Computed values

With PET-OMAD-S (machine-learned potential), we obtain for Pd3AuSn2Sb6 (R-3) a bulk modulus of 87 GPa.

With HSE06, we obtain for HfTi3Se8 (P1) a volume of 20.7 Å³ per atom.

With r2SCAN+SOC, we obtain for Sc6SbS4 (P21/m) a density of states within about 0.4 eV of the Fermi level of 0.586 states/eV per atom.

With HSEsol, we obtain for the (010) surface of NaO (Immm) (12.1 Å film) a theoretical smallest direct gap of 3.001 eV.

With HSE06, we obtain for the (11-20) surface of AgZn2Ga (R3m) (8.7 Å film) (remark: doubtful: it includes the strain energy of another functional's geometry) a surface energy of 0.71 J/m².

With PBEsol, we obtain for a Sb_Ge center (site 5 of 6) in Ge6C (C2/m) (1 in 24) a substitution energy of 0.76 eV.

With HSE12s, we obtain for a Mo_Au center in A15 Ti3Au (25% Mo) a density of states within about 0.4 eV of the Fermi level of 0.981 states/eV per atom.

With r2SCAN, we obtain for CaSn3Se4 (Pm-3m) (remark: doubtful) an energy of mixing from SnSe and CaSe in the Fm-3m structure of -1.871 meV/atom.

With PBEsol+DMFT, we obtain for Rb2PdI2Br4 (I4/mmm) a largest lasting moment of a d shell in the paramagnet of 0.000 μB and a largest instantaneous moment of a d shell of 0.870 μB.

Calculations on a Hf_Al^{0} center in Hf4AlGe7 (C2) (48-atom cell, from the pure elements) with r2SCAN yield a formation energy of 1.43 eV.

Calculations on a Va_Mg^{0} center in RbMgBi (P4/nmm) (24-atom cell) with r2SCAN+rVV10 (remark: doubtful) yield a net spin moment of the cell of 0.222 μB and a largest spin moment on one atom of 0.031 μB.

With r2SCAN, we obtain for a P_i^{0} center in Ti4P3 (I-43d) (28-atom cell) a largest shift of a host atom of 0.286 Å.